{"compound": "hexagonal MgNi3Rh3P4", "space_group": "P-6m2, hexagonal", "system": "(20-21) surface plane", "method": "r2SCAN", "adsorption energy of the undissociated CH4 molecule with the r²SCAN meta-GGA [eV]": -0.11}